DFT (LDA) predicts that the Ru-Rh-Ni-Ga compound Ru2RhNi2Ga5 (#166) (+0.5% uniaxial strain along [0001]) has a density of states within about 0.2 eV of the Fermi energy of 0.409 states/eV per atom, an elastic strain energy of 0.204 meV atom⁻¹ and a σ (uniaxial, tension positive) of 1.127 GPa.
DFT-PBEsol gives the Au-Cd compound Au8Cd3 (#12) an atomic volume of 18 Å^3/atom.
DFT-PBEsol predicts that BaMnAs2O8 (C2/m) has a highest spin moment of any atom of 2.663 μ_B.
PBEsol+DMFT predicts that ZnV2Se4 (C2/m) (+0.5% biaxial strain in the (001) plane) has a largest persistent d-electron local moment in the paramagnet of 0.916 μ_B, a max. instantaneous d moment of 2.046 μ_B and a mass enhancement m*/m of 2.010.
MS0 gives SSeSn (#26) (remark: doubtful: it includes the strain energy of another functional's geometry) an enthalpy of formation of -0.4 eV/atom.
QSGW gives BaLiBi (P63/mmc) (+5.4% shear strain between [0001] and [1-100]) a calculated min. direct gap of 1.143 eV.
optB88-vdW predicts that Ni3In2Se2 (R-3m) (+2% biaxial strain in the (0001) plane) has a calculated bandgap energy of 0.0 eV.
r²SCAN0 predicts that lanthanum indium aluminum oxide (LaInAl2O6) (#155) has a calculated bandgap energy of 4.6 eV.
DFT-r2SCAN predicts that niobium cobalt germanide (NbCoGe) (#62) (+2.25% uniaxial strain along [001], other dimensions held) has a ⟨d_NN⟩ of 2.457 Å, a shortest center-to-vertex distance in the Co coordination polyhedron of 2.352 Å and a maximum first-shell Co–neighbour separation r_max of 3.006 Å.
WC gives the Fe-Pt-Ni compound FePt6Ni (#123) (remark: doubtful) a spin polarization around the Fermi energy of -23.63 %.
DD-PBE0 predicts that NO2YZr (#24) (at 12 GPa) has a calculated min. direct gap of 4.049 eV.
Stillinger-Weber (force field) gives S3TeZn4 (#160) (at 4 GPa) an atomic volume of 21 Å^3/atom.
DFT-PBEsol predicts that Bi-IV (Cmce) has a maximum first-shell Bi–neighbour separation r_max of 3.704 Å.
DFT-PBEsol gives LaPtSbO6 (P312) an atomic volume of 14 Å^3/atom.
CHGNet 0.3.0 (machine-learned potential) predicts that copper gallium manganese selenide (Cu2GaMnSe4) (#39) (remark: not the ground state) has an atomic volume of 23 Å^3/atom.
SevenNet-0 (machine-learned potential) predicts that V2Au (C2/m) (-0.5% biaxial strain in the (100) plane) has an atomic volume of 15 Å^3/atom.